Computed values

Task: estimate the r2SCAN shifted to the HSE06 gap result for Sr₂Ta₂O₇ (strontium pyrotantalate) (space group #12).
Answer: refractive index at long wavelengths 1.77, electronic permittivity 3.12, refractive index at 589 nm 1.79, birefringence at long wavelengths 0.043, birefringence at 589 nm 0.044 and Abbe number 43

Q: What does DFT-r2SCAN give for Au₆Zn₈In (space group #148)?
A: The interband ε2 (3 eV) is 12 and the interband ε2 (5 eV) is 3.7.